YCrS3 in Pnma, (121) surface | r2SCAN+rVV10 | IP 5.75 eV
KYO2(10-14) slab in No. 166 | r2SCAN+rVV10 | IP 4.14 eV